According to r2SCAN, the (100) facet of tetragonal Sc2WO6 (P42/mnm) (outermost layer O, subsurface 2 O) has a vertical relaxation of surface oxygen (negative towards the centre of the slab) of 0.04 Å.
At the r2SCAN level, the (001) surface of calcium-ferrite-type CaGa2O4 (Pnma) (ending in O over O and 2 Ga) shows a vertical relaxation of surface oxygen (negative towards the centre of the slab) of 0.03 Å.
At the r²SCAN+rVV10 level, the (010) facet of orthorhombic Pb3SnTe4 (Pmn21) (outermost layer 2 Te, subsurface 2 Pb) shows a vertical relaxation of surface tellurium (negative towards the centre of the slab) of 0.12 Å.
According to r2SCAN, the (112) surface of La2Ni4SnSb3 (P-4m2) (ending in NiSb over La2Ni2SnSb) has a vertical relaxation of surface nickel (negative towards the centre of the slab) of -0.47 Å and a vertical relaxation of surface antimony (negative towards the centre of the slab) of 0.05 Å.
At the r2SCAN level, the (001) facet of CrB-type HfPt (outermost layer HfPt, subsurface HfPt) shows a vertical relaxation of surface hafnium (negative towards the centre of the slab) of -0.13 Å and a vertical relaxation of surface platinum (negative towards the centre of the slab) of -0.07 Å.
According to r2SCAN, the (010) surface of NaTi5Se8 (C2/m) (ending in NaTi5Se8 over NaTi5Se8) has a vertical relaxation of surface sodium (negative towards the centre of the slab) of -0.35 Å.
At the r2SCAN level, the (10-12) surface of SrPdAs (P63/mmc) (ending in PdAs over 2 Sr) shows a vertical relaxation of surface palladium (negative towards the centre of the slab) of -0.08 Å and a vertical relaxation of surface arsenic (negative towards the centre of the slab) of -0.14 Å.
At the r2SCAN level, the (100) facet of tetragonal SrPdGe2Si (I4mm) (outermost layer SrPdGe2Si, subsurface SrPdGe2Si) shows a vertical relaxation of surface strontium (negative towards the centre of the slab) of -0.05 Å, a vertical relaxation of surface palladium (negative towards the centre of the slab) of -0.18 Å and a vertical relaxation of surface silicon (negative towards the centre of the slab) of -0.11 Å.
According to r2SCAN, the (100) facet of orthorhombic LaFe2Al8 (Pbam) (outermost layer Al, subsurface 2 Al) has a vertical relaxation of surface aluminum (negative towards the centre of the slab) of -0.04 Å.
According to r2SCAN, the (100) facet of orthorhombic Zn3Sn2O7 (Cmc21) (outermost layer ZnO, subsurface O) has a vertical relaxation of surface zinc (negative towards the centre of the slab) of -0.21 Å and a vertical relaxation of surface oxygen (negative towards the centre of the slab) of -0.03 Å.
At the r2SCAN level, the (001) facet of tetragonal ordered CoGa0.5Al0.5 (P4/mmm) (outermost layer half a plane of GaAl, subsurface 2 Co) shows a vertical relaxation of surface gallium (negative towards the centre of the slab) of -0.08 Å and a vertical relaxation of surface aluminum (negative towards the centre of the slab) of -0.16 Å.
According to r²SCAN+rVV10, the (001) facet of tetragonal BaMg2Sb2 (I4/mmm) (outermost layer half a plane of Ba, subsurface Sb) has a vertical relaxation of surface barium (negative towards the centre of the slab) of -0.75 Å.
According to r2SCAN, the (101) facet of tetragonal BaAg2Ge2 (I4/mmm) (outermost layer half a plane of Ba, subsurface Ag) has a vertical relaxation of surface barium (negative towards the centre of the slab) of -0.16 Å.
At the r2SCAN level, the (0001) facet of hexagonal Sr3Co(CN)3 (P63/m) (outermost layer Sr3Co(CN)3, subsurface Sr3Co(CN)3) shows a vertical relaxation of surface strontium (negative towards the centre of the slab) of -0.09 Å, a vertical relaxation of surface cobalt (negative towards the centre of the slab) of -0.12 Å, a vertical relaxation of surface carbon (negative towards the centre of the slab) of 0.05 Å and a vertical relaxation of surface nitrogen (negative towards the centre of the slab) of 0.03 Å.
According to r2SCAN, the (0001) facet of rhombohedral SrPt2Al (R-3m) (outermost layer half a plane of Al, subsurface Sr) has a vertical relaxation of surface aluminum (negative towards the centre of the slab) of -0.35 Å.
At the r2SCAN level, the (111) surface of beta-WB (Cmcm) (ending in B over W) shows a vertical relaxation of surface boron (negative towards the centre of the slab) of -0.02 Å.
According to r2SCAN, the (01-1) facet of α-Y2Si2O7 (outermost layer O, subsurface YO) has a vertical relaxation of surface oxygen (negative towards the centre of the slab) of 0.01 Å.
At the r2SCAN level, the (01-12) surface of Ca3Pt7Al2 (R-3m) (ending in Pt2Al over Ca) shows a vertical relaxation of surface aluminum (negative towards the centre of the slab) of 0.06 Å and a vertical relaxation of surface platinum (negative towards the centre of the slab) of -0.22 Å.
At the r2SCAN level, the (100) facet of perovskite GdNiO3 (Pnma) (outermost layer 2 O, subsurface Gd) shows a vertical relaxation of surface oxygen (negative towards the centre of the slab) of -0.19 Å.
According to r2SCAN, the (001) facet of tetragonal TiCuGa2 (P4/mmm) (outermost layer half a plane of Ga, subsurface TiCu) has a vertical relaxation of surface gallium (negative towards the centre of the slab) of -0.28 Å.
According to r2SCAN, the (110) facet of tetragonal KNa2CuO2 (I4mm) (outermost layer half a plane of Na, subsurface KCuO2) has a vertical relaxation of surface sodium (negative towards the centre of the slab) of -0.44 Å.
At the r2SCAN level, the (103) facet of tetragonal SrPt2Al2 (I4/mmm) (outermost layer Al, subsurface Pt) shows a vertical relaxation of surface aluminum (negative towards the centre of the slab) of -0.17 Å.
At the r2SCAN level, the (001) facet of monoclinic Ba2P6O17 (P21) (outermost layer half a plane of O, subsurface O, half a plane of P, O, O, half a plane of O and O) shows a vertical relaxation of surface oxygen (negative towards the centre of the slab) of 0.07 Å.
According to r2SCAN, the (021) facet of orthorhombic ScGe2 (Cmcm) (outermost layer Ge, subsurface Ge and Sc) has a vertical relaxation of surface germanium (negative towards the centre of the slab) of 0.01 Å.
According to r2SCAN, the (110) facet of monoclinic Ba2(O2)F2 (C2/m) (outermost layer BaF, subsurface O) has a vertical relaxation of surface barium (negative towards the centre of the slab) of -0.35 Å and a vertical relaxation of surface fluorine (negative towards the centre of the slab) of -0.41 Å.
According to r2SCAN, the (011) surface of AgTaS3 (Cmcm) (ending in half a plane of S over S) has a vertical relaxation of surface sulfur (negative towards the centre of the slab) of -0.10 Å.
At the r²SCAN+U level, the (001) facet of triclinic Dy2Co(SO4)2(TeO3)2 (P-1) (outermost layer Dy, subsurface O) shows a vertical relaxation of surface dysprosium (negative towards the centre of the slab) of -0.50 Å.
According to r2SCAN, the (010) facet of orthorhombic KCN (Pmmn) (outermost layer KCN, subsurface KCN) has a vertical relaxation of surface potassium (negative towards the centre of the slab) of -0.05 Å, a vertical relaxation of surface carbon (negative towards the centre of the slab) of 0.09 Å and a vertical relaxation of surface nitrogen (negative towards the centre of the slab) of -0.10 Å.
At the r²SCAN+rVV10 level, the (110) surface of Ag2SnTeSe2 (Cmc21) (ending in AgSnTeSe over Ag) shows a vertical relaxation of surface tin (negative towards the centre of the slab) of -0.66 Å, a vertical relaxation of surface tellurium (negative towards the centre of the slab) of 0.41 Å, a vertical relaxation of surface silver (negative towards the centre of the slab) of -0.77 Å and a vertical relaxation of surface selenium (negative towards the centre of the slab) of -0.06 Å.
At the r²SCAN+U level, the (201) facet of orthorhombic Li2FeBr4 (Cmmm) (outermost layer Br, subsurface Li2FeBr2) shows a vertical relaxation of surface bromine (negative towards the centre of the slab) of 0.27 Å.
According to r2SCAN, the (100) surface of Ta9VO25 (I-4) (ending in O over Ta (out of TaO), O (out of TaO2), half a plane of O, TaO (out of TaO2), O (out of TaO) and O) has a vertical relaxation of surface oxygen (negative towards the centre of the slab) of 0.26 Å.
At the r2SCAN level, the (100) surface of EuPt2 (Fd-3m) (ending in half a plane of Eu over 2 Pt) shows a vertical relaxation of surface europium (negative towards the centre of the slab) of -0.08 Å.